{"compound": "near-interface H interstitial in the o-Hf0.5Zr0.5O2(100)/a-Al2O3 stack", "system": "1.4 Å into the amorphous Al2O3 from interface 1, bonded to 1 O at charge +1, bonded to 1 Hf + 1 Zr at charge -1", "method": "r2SCAN", "remark": "one site in one model; its depth differs with its charge; the same calculation in HSE06 missed its lab check", "E(+1/-1) − E_v, orthorhombic Hf0.5Zr0.5O2 [eV]": 3.43}